DFT results

crystal  space group  case  method  remark  result
LuBiO3 (lutetium bismuth oxide)  Pnma  oxygen vacancy defect (Vac_O), 8d site (0.18, 0.56, 0.67)  HSE06  further charges may be stable  charge-state transition level (+2/0) referenced to the VBM 2.10 eV; charge-state transition level (+2/0) under the CBM 1.86 eV
In3SbSe6  P21/m  selenium vacancy defect (Vac_Se), 2e site, x = 0.64, y = 0.25, z = 0.06, in the growth limit that most favours the defect  r2SCAN+rVV10 with HSE06 band edges  further charges may be stable; By its imaginary polar vibration the perfect crystal would distort at 0 K, and these numbers are for the undistorted form  defect formation energy ΔHD,q (q = +2, EF = EV) -0.73 eV; defect formation energy ΔHD,q (q = 0, EF = EV) 0.36 eV
CoC8O4F4·4H2O(1-10)  P-1  outermost layer half a layer of O, subsurface H, from the bulk band edges  HSE06  -  electron affinity 2.6 eV
CoSnF6 (cobalt tin fluoride)  R-3  (0001)-oriented surface, outermost layer half a layer of Co, subsurface 3 F  r2SCAN+U  -  isotropic surface stress f (tensile positive) 0.1 N/m